First-principles data

crystal	symmetry	theory	bandgap pressure coefficient α$_{P}$ [meV/GPa]	computed slope of E$_{g}$ versus the natural logarithm of volume [eV]	computed hydrostatic deformation potential of the lowest direct gap (dE/d ln V) [eV]	modulus of hydrostatic compression [GPa]
TiMnRuSb	No. 216	DFT-r2SCAN	-5.3	1.15	-0.55	218